crystal; theory; remark; adsorption energy from the free atom, once it has entered or rearranged the surface [eV]
single Pt atom adsorbed on TiN(111) with a monolayer of NH in the positions the next N layer would occupy; r²SCAN+rVV10; "this method missed its lab check on metal adatoms; a lower site may have been missed; an idealized termination; one such structure, met by chance"; -2.818